BeZnP2ON4 in Cmc21, orthorhombic
functional: r2SCAN meta-GGA
ρ_calc: 3.99 g/cm^3
energy relative to the most stable decomposition products: 137 meV atom⁻¹
cohesive energy (E_coh): 4.75 eV atom⁻¹

HfW24O50 in P1
functional: r2SCAN+U
ρ_calc: 10.79 g/cm^3

NbTi2Hf3N6 in C2/m, monoclinic
functional: r2SCAN meta-GGA
ρ_calc: 10.33 g/cm^3
energy relative to the most stable decomposition products: 55 meV atom⁻¹
cohesive energy (E_coh): 7.08 eV atom⁻¹
D(E_F): 0.37 per eV per atom

SnMgAg2S4 in I-42m, tetragonal
functional: r2SCAN meta-GGA
ρ_calc: 4.23 g/cm^3
energy relative to the most stable decomposition products: 19 meV atom⁻¹
cohesive energy (E_coh): 3.47 eV atom⁻¹

ZrSe in P63/mmc, hexagonal
functional: r2SCAN meta-GGA
ρ_calc: 6.94 g/cm^3
energy relative to the most stable decomposition products: 252 meV atom⁻¹
cohesive energy (E_coh): 5.41 eV atom⁻¹
D(E_F): 0.30 per eV per atom

AgRbCs2 in P21/m, monoclinic
functional: r2SCAN meta-GGA
ρ_calc: 2.60 g/cm^3
energy relative to the most stable decomposition products: 38 meV atom⁻¹
cohesive energy (E_coh): 1.22 eV atom⁻¹
D(E_F): 0.63 per eV per atom

SbAsTe3 in Pnma, orthorhombic
functional: r2SCAN+rVV10
ρ_calc: 6.01 g/cm^3
energy relative to the most stable decomposition products: 46 meV atom⁻¹
cohesive energy (E_coh): 2.68 eV atom⁻¹

ZnCa2Sb2 in Pm, monoclinic
functional: r2SCAN meta-GGA
ρ_calc: 4.65 g/cm^3
energy relative to the most stable decomposition products: 6 meV atom⁻¹
cohesive energy (E_coh): 3.10 eV atom⁻¹
D(E_F): 0.04 per eV per atom

ZnCu2GeTe4 in I-4, tetragonal
functional: r2SCAN meta-GGA
ρ_calc: 5.92 g/cm^3
energy relative to the most stable decomposition products: 9 meV atom⁻¹
cohesive energy (E_coh): 3.01 eV atom⁻¹
lab value: ZnCu2GeTe4 (stannite, I-42m): density = 6.067 g/cm³ (300 K, X-ray)

AlFe14CrTi6Si6 in R-3, rhombohedral
functional: r2SCAN meta-GGA
ρ_calc: 6.95 g/cm^3
energy relative to the most stable decomposition products: 41 meV atom⁻¹
cohesive energy (E_coh): 5.02 eV atom⁻¹

rock-salt SrTe in Fm-3m
functional: r2SCAN meta-GGA
ρ_calc: 4.74 g/cm^3
energy relative to the most stable decomposition products: -337 meV atom⁻¹
cohesive energy (E_coh): 4.07 eV atom⁻¹
lab value: density = 4.83 g/cm³ (rock-salt), cohesive energy = 165 kcal/mol

Zn in Im-3m, cubic
functional: r2SCAN meta-GGA
ρ_calc: 7.52 g/cm^3
cohesive energy (E_coh): 1.36 eV atom⁻¹
D(E_F): 0.299 per eV per atom
lab value: Zn (P63/mmc): cohesive energy = 31.25 kcal/mol (heat of atomisation at 298 K); Zn (distorted hcp, P63/mmc): density = 7.14 g/cm³ (298 K)

La2SrO4 in Pnma, orthorhombic
functional: r2SCAN meta-GGA
ρ_calc: 6.11 g/cm^3
energy relative to the most stable decomposition products: 43 meV atom⁻¹
cohesive energy (E_coh): 6.44 eV atom⁻¹

ReGaSi in I4mm
functional: r2SCAN meta-GGA
ρ_calc: 11.54 g/cm^3
cohesive energy (E_coh): 5.29 eV atom⁻¹

TiLi2S3 in P-1, triclinic
functional: r2SCAN meta-GGA
ρ_calc: 2.66 g/cm^3
cohesive energy (E_coh): 4.34 eV atom⁻¹

TlPN2 in I-42d
functional: r2SCAN meta-GGA
ρ_calc: 8.43 g/cm^3
energy relative to the most stable decomposition products: 175 meV atom⁻¹
cohesive energy (E_coh): 3.93 eV atom⁻¹